RbKNa2S2 (space group P4mm) by MS0 → alloy formation enthalpy from the P4/nmm parent compounds KNaS and RbNaS 4.838 meV atom⁻¹